DFT results

[MACE-MPA-0 (machine-learned potential)] CoPd2Ni3GeSi5 (Pmm2): formation energy from the elements = -0.4 eV per atom
[DFT (PBEsol)] PdNiSi2 (P4mm): formation energy from the elements = -0.5 eV per atom
[AM05] Hf3TiC3N (Amm2) (remark: doubtful: it includes the strain energy of another functional's geometry): formation energy from the elements = -1.3 eV per atom
[DFT (PBEsol)] RuTaO4 (P2/c): formation energy from the elements = -2.0 eV per atom